AlGaInP₃ (space group P3m1, trigonal) / GW (G0W0@PBE) / calculated E_g (direct) 1.895 eV
magnesium iodide (MgI₂) (space group R-3m, rhombohedral), -1.5% (0001) biaxial strain / HSEsol / calculated E_g (direct) 4.584 eV
ordered Ge₀.₂₅Si₀.₇₅O₂ (space group P2/m, monoclinic), under uniaxial strain of -2.4% in the [100] direction / PBE0 / calculated E_g (direct) 6.309 eV
ordered MgSn₀.₅Si₀.₅O₃ (space group R3, rhombohedral) / r2SCAN0 / calculated E_g (direct) 6.642 eV
AlScLu₂O₆ (space group P4/mmm, tetragonal), same cell size and shape as La₂ScAlO₆ / DFT (PBE) / calculated E_g (direct) 2.370 eV
15R-silicon carbide (space group R3m, rhombohedral) / DFT (PBEsol) / calculated E_g (direct) 3.149 eV [lab value: SiC (3C, F-43m): smallest direct gap = 6.0 eV (298 K)]
ordered CdS₀.₅Se₀.₅ (space group P-4m2, tetragonal), under uniaxial strain of +2% in the [100] direction / HSE06@PBE / calculated E_g (direct) 1.470 eV
cubic potassium hexachlorotellurate / hybrid DFT (HSE06) / calculated E_g (direct) 3.578 eV